Simulation summary

C$_{12}$H$_{21}$ClN$_2$O (P$\bar{1}$)
functional: HSE06
theoretical band gap E$_g$: 5.1 eV

TaTiP (Pnma)
functional: r2SCAN
theoretical band gap E$_g$: 0.0 eV